Task: estimate the PBEsol result for SnGeAs2 (space group I-42d).
Answer: ρ_calc 5.915 g/cm^3, mean nearest-neighbour distance 2.555 angstrom, a-axis length 6.911 angstrom, cell length c 8.022 angstrom and average nearest-neighbor distance around Sn (CN = 4) 2.842 angstrom

Q: What does r2SCAN give for Ti3Ni2Ag3 (space group P-62m)?
A: The ρ_calc is 7.948 g/cm^3, the mean nearest-neighbour distance is 2.599 angstrom, the a-axis length is 6.891 angstrom, the cell length c is 2.970 angstrom and the average distance from the Ag site to its 12 nearest neighbors is 2.856 angstrom.

Q: What does HSE06 give for SrAg2Se2 (space group I4/mmm)?
A: The ρ_calc is 6.455 g/cm^3, the mean nearest-neighbour distance is 2.893 angstrom, the a-axis length is 4.091 angstrom, the cell length c is 14.18 angstrom and the d_min(Ag–any atom) is 2.782 angstrom.

Task: estimate the HSE06 result for MgSrNF (space group R3m).
Answer: ρ_calc 3.195 g/cm^3, mean nearest-neighbour distance 2.277 angstrom, a-axis length 3.546 angstrom and average distance from the Mg site to its 3 nearest neighbors 2.149 angstrom

Experimentally, CdAl2S4 (I-4) has a density of 3.04 g/cm³ (defect chalcopyrite, 298 K) and a = 5.564, c = 10.32 Å (defect chalcopyrite, 298 K).
Task: estimate the PBEsol result for defect chalcopyrite CdAl2S4 (space group I-4).
Answer: ρ_calc 3.162 g/cm^3, mean nearest-neighbour distance 2.299 angstrom, a-axis length 5.522 angstrom, cell length c 10.14 angstrom and average distance from the Al site to its 4 nearest neighbors 2.263 angstrom

Q: What does r2SCAN give for HfTiSi (space group P4/nmm)?
A: The ρ_calc is 8.233 g/cm^3, the mean nearest-neighbour distance is 2.692 angstrom, the a-axis length is 3.759 angstrom, the cell length c is 7.264 angstrom and the d_min(Ti–any atom) is 2.658 angstrom.

Q: What does r2SCAN give for Ba2Ta2O7 (space group C2/m)?
A: The ρ_calc is 5.692 g/cm^3, the mean nearest-neighbour distance is 2.004 angstrom, the a-axis length is 6.845 angstrom, the b-axis lattice constant is 11.15 angstrom, the cell length c is 5.892 angstrom and the interaxial angle β in the conventional cell is 103.8 deg.

Q: What does r2SCAN give for Au5Pd (space group R32)?
A: The ρ_calc is 17.67 g/cm^3, the mean nearest-neighbour distance is 2.855 angstrom, the a-axis length is 4.952 angstrom, the cell length c is 14.49 angstrom and the average distance from the Au site to its 12 nearest neighbors is 2.892 angstrom.

In the lab, MnSi2 (tetragonal) shows a density of 5.24 g/cm³.
Q: What does r2SCAN give for MnSi2 (space group P6222)?
A: The ρ_calc is 5.363 g/cm^3, the mean nearest-neighbour distance is 2.464 angstrom, the a-axis length is 4.322 angstrom, the cell length c is 6.380 angstrom and the average distance from the Mn site to its 10 nearest neighbors is 2.483 angstrom.

Task: estimate the r2SCAN result for HfV5C3N3 (space group P3m1).
Answer: ρ_calc 7.623 g/cm^3, mean nearest-neighbour distance 2.062 angstrom, a-axis length 2.892 angstrom, cell length c 15.38 angstrom and average distance from the V site to its 6 nearest neighbors 2.079 angstrom

Q: What does r2SCAN+D3(BJ) give for Y5C (space group R-3m)?
A: The ρ_calc is 4.535 g/cm^3, the mean nearest-neighbour distance is 3.015 angstrom, the a-axis length is 3.581 angstrom, the cell length c is 45.15 angstrom and the avg. 1NN shell distance (Y site) is 3.389 angstrom.

Q: What does r2SCAN give for BeOsSn (space group I4mm)?
A: The ρ_calc is 12.19 g/cm^3, the mean nearest-neighbour distance is 2.483 angstrom, the a-axis length is 3.142 angstrom, the cell length c is 8.774 angstrom and the average distance from the Sn site to its 10 nearest neighbors is 2.783 angstrom.